{"formula": "orthorhombic Co₃Cu₅", "sg": "No. 25", "xc": "PBEsol+DMFT", "largest long-lived d-shell local moment in the paramagnetic state [μB]": 0.974, "largest instantaneous d-shell moment m_inst [μB]": 1.641, "quasiparticle mass enhancement 1/Z": 2.439}